Simulation summary

Crystal  Case  Method  Remark  Result
(0001) face of beta-Si$_3$N$_4$ carrying 6.0 OH and 6.0 NH groups per square nanometer  etch step (*N)2(*NH)SiF + HF(g) → (*N)(*NH)SiF2 + *NH (HF breaking the Si-N back bond (to *N), with a neighbouring group of the surface as the proton's relay), supercell cross-section 1.50 nm²  HSE06-D3(BJ)//r2SCAN+rVV10 with a CCSD(T) cluster correction  not checked against measurements; the surface is metastable, as it has a lower form  adsorption energy before reaction (negative if bound) -0.51 eV; reaction energy (from the separated reactants to the product) 0.28 eV
Si(100)-(2×1):F with one F on each dimer atom  etch step (*Si)SiF3 + Br(g) → *Si• + SiBrF3(g) (Br• breaking the last Si-Si back bond; once the site has reacted with 2 F2), 1.18 nm^2 surface supercell  r2SCAN+rVV10  not checked against measurements; without the halogen atom's spin-orbit coupling  adsorption energy before reaction (negative if bound) -0.17 eV; reaction energy (from the separated reactants to the separated products) -1.69 eV
fluorine-passivated Si$_{0.5}$Ge$_{0.5}$(100)-2×1 surface with a single F bonded to every dimer atom  etch step F2(g) → F (on a further Ge) + F (on the site's neighbour Si and a further Ge), with the surface's Si-Ge parted (the first reaction of F2 near the Si-Si back bond of (*Si)2SiF2; once the site has reacted with 1 F2), near the site: one Si that starts bonded to Si at 2.33, Ge at 2.39, Ge at 2.39 and Ge at 2.40 Å, 1.22 nm² cell  RPBE//r2SCAN+rVV10  not checked against measurements; one random arrangement of the alloy  adsorption energy before reaction (negative if bound) 0.22 eV; reaction energy (from the separated reactants to the product) -4.06 eV
bare (001)-oriented monoclinic ZrO$_2$ surface  etch step Cl2(g) → Cl (on 1 O and 2 Zr) + Cl (on 1 Zr) (Cl2 breaking its Cl-Cl bond), supercell cross-section 1.07 nm²  r2SCAN+rVV10  not checked against measurements; the surface is metastable, as it has a lower form  adsorption energy before reaction (negative if bound) -0.77 eV
MgF$_2$(110) surface  ligand transfer F* + B(CH3)3 → CH3* + BF(CH3)2, which hands CH3 to a top Mg atom (originally bonded to 5 F), 1.58 nm^2 surface supercell  ωB97M-V//r2SCAN+rVV10  not checked against measurements  adsorption energy before reaction (negative if bound) -0.80 eV; reaction energy (from the separated reactants to the adsorbed products, before desorption) 1.18 eV; reaction energy (from the separated reactants to the separated products, in the surface's lowest form found) 1.89 eV
α-cristobalite SiO$_2$(101) functionalized with 4.9 NH$_2$ groups per square nanometer  reaction N-H* + SiH2(NEt2)2 → N-SiH2(NEt2)* + HNEt2 (first ligand exchange), slab area 1.63 nm² per cell  r2SCAN+rVV10  not checked against measurements; the surface is metastable, as it has a lower form  adsorption energy before reaction (negative if bound) -0.93 eV; reaction energy (from the separated reactants to the separated products) -0.41 eV; reaction energy (from the separated reactants to the separated products, at the best site found) -0.56 eV; reaction energy (from the separated reactants to the adsorbed products, before desorption) -0.79 eV; desorption energy of the gaseous product 0.38 eV
diamond(100)-(2×1), with one H on each dimer atom  etch step (*C)2(*CH)CH + H(g) → (*C)2CH2 + *CH• (H• breaking the C-C dimer bond), 1.01 nm² cell  rev-vdW-DF2//r2SCAN+rVV10  not checked against measurements  adsorption energy before reaction (negative if bound) -0.10 eV; reaction energy (from the separated reactants to the product) -0.72 eV
H-covered Ge(111)  reaction Ga(CH3)3(g) + H* → Ga(CH3)2* + CH4(g) (exchange with a surface group; the two bonds swap partners) at a surface Ge atom, 1.25 nm² cell  ωB97M-V//r2SCAN+rVV10 with a CCSD(T) cluster correction  not checked against measurements  adsorption energy before reaction (negative if bound) -0.43 eV; reaction energy (from the separated reactants to the separated products) -1.13 eV; reaction energy (from the separated reactants to the adsorbed products, before desorption) -1.31 eV; desorption energy of the gaseous product 0.18 eV
pristine SrO-terminated (001) facet of SrTiO$_3$ in its tetragonal phase  etch step CF4(g) → CF3 (on 1 O and 1 Sr) + F (on 4 Sr and 1 Ti), with the surface's Ti-O, Sr-O and Sr-O parted (CF4 breaking its C-F bond), 1.21 nm^2 surface supercell  ωB97M-V//r2SCAN+rVV10  not checked against measurements  adsorption energy before reaction (negative if bound) -0.29 eV; reaction energy (from the separated reactants to the product) -3.35 eV
β2 phase of the otherwise clean InAs(001)-(2×4) surface  reaction AsH3(g) + Cl* → AsH2* + HCl(g) (exchange with a surface group; the molecule's H atom bonds to the surface group's Cl atom, and the rest of the molecule stays on the surface) at a surface In atom at the trench's edge, next to an H-covered As atom, in-plane cell area 2.96 nm²  rev-vdW-DF2//r2SCAN+rVV10  not checked against measurements  adsorption energy before reaction (negative if bound) -0.49 eV; reaction energy (from the separated reactants to the separated products) 0.40 eV; reaction energy (from the separated reactants to the adsorbed products, before desorption) 0.01 eV; desorption energy of the gaseous product 0.39 eV
otherwise clean AlAs(110) surface  reaction AsH2C(CH3)3(g) + CH3* → AsHC(CH3)3* + CH4(g) (exchange with a surface group; the molecule's H atom bonds to the surface group's C atom, and the rest of the molecule stays on the surface) at a surface Al atom, next to an H-covered As atom, in-plane cell area 1.36 nm²  HSE06-D3(BJ)//r2SCAN+rVV10  not checked against measurements  adsorption energy before reaction (negative if bound) -1.56 eV; reaction energy (from the separated reactants to the separated products) -0.92 eV; reaction energy (from the separated reactants to the separated products, at the best site found) -1.02 eV; reaction energy (from the separated reactants to the adsorbed products, before desorption) -1.23 eV; desorption energy of the gaseous product 0.31 eV
otherwise clean GaP(110) surface  reaction AsH2C(CH3)3(g) + CH3* → AsHC(CH3)3* + CH4(g) (exchange with a surface group; the molecule's H atom bonds to the surface group's C atom, and the rest of the molecule stays on the surface) at a surface Ga atom, H* on a neighboring P, 1.25 nm² periodic cell  HSE06-D3(BJ)//r2SCAN+rVV10  not checked against measurements  adsorption energy before reaction (negative if bound) -1.27 eV; reaction energy (from the separated reactants to the separated products) -0.79 eV; reaction energy (from the separated reactants to the adsorbed products, before desorption) -1.07 eV; desorption energy of the gaseous product 0.28 eV
hydroxylated rutile-phase SnO$_2$(110) bearing 4.7 terminal and 4.7 bridging OH groups per nm²  reaction O-GaCl2* + H2O → O-GaCl(OH)* + HCl (co-reactant's ligand exchange; following O-H* + GaCl3 → O-GaCl2* + HCl; the grafted Ga is bonded to one O and one OH of the surface), periodic surface cell, 1.29 nm²  rev-vdW-DF2//r2SCAN+rVV10  not checked against measurements; sensitive to the slab's thickness  adsorption energy before reaction (negative if bound) -0.72 eV; reaction energy (from the separated reactants to the separated products) 0.38 eV; reaction energy (from the separated reactants to the separated products, at the best site found) 0.24 eV; reaction energy (from the separated reactants to the adsorbed products, before desorption) 0.12 eV; desorption energy of the gaseous product 0.26 eV
amorphous Al$_2$O$_3$ (bare surface)  etch step CF3I(g) → CF3 (on 1 O) + I (on 1 Al), with the surface's O-Al and O-Al formed, and O-Al parted (CF3I breaking its C-I bond), supercell cross-section 1.11 nm²  rev-vdW-DF2//r2SCAN+rVV10  not checked against measurements; one patch of a glass that a learned potential made  adsorption energy before reaction (negative if bound) -0.51 eV; reaction energy (from the separated reactants to the product) -1.61 eV
hydroxylated HfO$_2$ (monoclinic) (-111), 2.3 terminal + 2.3 bridging OH/nm^2  reaction Cr(CO)6 → Cr(CO)5* + CO (neutral ligand's displacement), periodic surface cell, 1.31 nm²  RPBE//r2SCAN+rVV10  not checked against measurements; a more strongly bound state lies off this path  adsorption energy before reaction (negative if bound) 0.50 eV
otherwise clean GaN(10-10)  reaction GeH4(g) + NH2* → NH(GeH3)* + H2(g) (exchange with a surface group; the two bonds swap partners) at a surface Ga atom, a neighbouring N bears H, 1.32 nm² cell  rev-vdW-DF2//r2SCAN+rVV10  not checked against measurements  adsorption energy before reaction (negative if bound) -0.43 eV; reaction energy (from the separated reactants to the separated products) -0.20 eV; reaction energy (from the separated reactants to the adsorbed products, before desorption) -0.31 eV; desorption energy of the gaseous product 0.11 eV
hydroxylated wurtzite ZnO (10-10) with terminal OH, bridging OH and H$_2$O densities of 3.0, 3.0 and 3.0 nm⁻² respectively  reaction O-H* + Hf(NMe2)4 → O-Hf(NMe2)3* + HNMe2 (first ligand exchange), periodic surface cell, 1.34 nm²  rev-vdW-DF2//r2SCAN+rVV10  not checked against measurements  adsorption energy before reaction (negative if bound) -1.19 eV; reaction energy (from the separated reactants to the separated products) -1.38 eV; reaction energy (from the separated reactants to the separated products, at the best site found) -1.43 eV; reaction energy (from the separated reactants to the adsorbed products, before desorption) -1.37 eV
W(110) clean surface  reaction TiCl4 → TiCl3* + Cl* (dissociative adsorption), periodic surface cell, 1.13 nm²  r2SCAN+rVV10  not checked against measurements; a more strongly bound state lies off this path  adsorption energy before reaction (negative if bound) -3.62 eV
Ag(111) clean surface  reaction ZnEt2 → ZnEt* + Et* (dissociative adsorption), periodic surface cell, 1.15 nm²  RPBE//r2SCAN+rVV10  not checked against measurements  adsorption energy before reaction (negative if bound) 0.54 eV; reaction energy (from the separated reactants to the product) 0.68 eV
(10-14) surface of CoCl$_2$ with one extra CoCl$_2$ unit  ligand transfer Cl* + Hacac → acac* + HCl, which hands acac to the added Co atom (originally bonded to 4 Cl), 1.49 nm^2 surface supercell  rev-vdW-DF2//r2SCAN+rVV10  not checked against measurements  adsorption energy before reaction (negative if bound) -1.29 eV; reaction energy (from the separated reactants to the separated products) -0.54 eV; reaction energy (from the separated reactants to the adsorbed products, before desorption) -0.81 eV; desorption energy of the gaseous product 0.27 eV
La$_2$O$_3$(0001) (hexagonal, bare surface)  ligand transfer O* + SOCl2 → O-SOCl* + Cl*, which hands Cl to a top La atom (originally bonded to 6 O), 1.20 nm^2 surface supercell  RPBE//r2SCAN+rVV10  not checked against measurements  adsorption energy before reaction (negative if bound) 0.03 eV; reaction energy (from the separated reactants to the product) -1.12 eV
clean GaAs(001)-c(4×4)α surface  reaction GaCl3(g) → GaCl2* + Cl* (dissociative adsorption; GaCl2 goes to the As atom and Cl to the Ga atom) at the two atoms of one dimer (bare Ga and bare As), middle dimer of the dimer group, 1.28 nm² slab cell  r2SCAN+rVV10  not checked against measurements  adsorption energy before reaction (negative if bound) -1.41 eV; reaction energy (from the separated reactants to the product) -1.09 eV
clean (110) face of GaAs  reaction Ga(CH3)3(g) → Ga(CH3)2* + CH3* (dissociative adsorption; Ga(CH3)2 goes to the Sb atom and CH3 to the Ga atom) at two bonded surface atoms (bare Ga and bare Sb), periodic surface cell, 1.35 nm²  r2SCAN+rVV10  not checked against measurements  adsorption energy before reaction (negative if bound) -0.87 eV; reaction energy (from the separated reactants to the product) -1.20 eV
LaF$_3$(0001) surface  ligand transfer F* + SiBr(CH3)3 → Br* + SiF(CH3)3, which hands Br to a top La atom (originally bonded to 9 F), 1.33 nm^2 surface supercell  rev-vdW-DF2//r2SCAN+rVV10  not checked against measurements  adsorption energy before reaction (negative if bound) -0.49 eV; reaction energy (from the separated reactants to the separated products) -0.54 eV; reaction energy (from the separated reactants to the adsorbed products, before desorption) -0.12 eV